formula & space group & system & method & formation energy with the Fermi level at midgap [eV] \\
\hline
ordered GeSe0.75S0.25 & No. 2 & Ga substituting for Ge, Wyckoff position 2i (0.24, 0.87, 0.38), at the chemical potential limit that most favours the defect & r²SCAN+rVV10 with HSE06 band edges & 0.90 \\
SrCaZnP2 & No. 36 & Cr substituting for Zn, at the allowed chemical potentials that minimize its formation energy & r²SCAN with HSE06 band edges & 0.47 \\